tetragonal Pt$_9$CuSb$_2$ in No. 123 was studied in r²SCAN, where its states at the Fermi level per eV per atom of its element (Pt 5d) equals 0.60, its states at the Fermi level per eV per atom of its element (Cu 3d) equals 0.14, its states at the Fermi level per eV per atom of its element (Sb 5s) equals 0.007 and its states at the Fermi level per eV per atom of its element (Sb 5p) equals 0.085.

monoclinic In$_5$Se in No. 12 was studied in r²SCAN, where its field gradient Vzz (Se) equals -7.19 ×10²¹ V/m² and its field gradient's asymmetry (Se) equals 0.45.

Within r²SCAN, orthorhombic LaPd$_2$P in No. 63 is found to have a unscreened plasma energy of free electrons of 3.38 eV, a least unscreened plasma energy over polarisations of 3.03 eV, a lowest plasmon of 12.90 eV, a sunlight absorbed by an opaque piece of 50 %, a daylight through a 10 nm film of 38 % and a width of hyperbolic range of 0.00 eV.

NiInZrTe3 in P21/m was studied in r²SCAN+rVV10, where its mean Bader charge (Ni) equals -0.05 e, its mean Bader charge (In) equals 0.62 e, its mean Bader charge (Zr) equals 1.68 e and its mean Bader charge (Te) equals -0.75 e.

triclinic NaBiH$_2$F$_8$ in No. 2 was studied in r²SCAN+rVV10, where its energy above hull equals 38 meV/atom, its cohesive energy equals 3.39 eV/atom, its density equals 4.25 g/cm³ and its formation energy with spin-orbit coupling equals -2.057 eV/atom.

monoclinic CaCrO$_3$ in No. 15 was studied in r²SCAN, where its mean spins with what they induce (Cr) equals 1.89 μB.

monoclinic Zn$_3$AsAt$_3$ in No. 6 was studied in r²SCAN+rVV10, where its field gradient Vzz (As) equals 1.70 ×10²¹ V/m², its field gradient's asymmetry (As) equals 0.39, its quadrupole coupling size (As) equals 12.8 MHz and its highest NQR line (As) equals 6.55 MHz.

trigonal CdAlIO$_6$ in No. 163 was studied in r²SCAN + spin-orbit coupling, where its valence spin splitting equals 0.00 meV, its valence spin splitting coefficient α equals 0.00 eV Å, its conduction spin splitting equals 0.00 meV and its conduction spin splitting coefficient α equals 0.00 eV Å.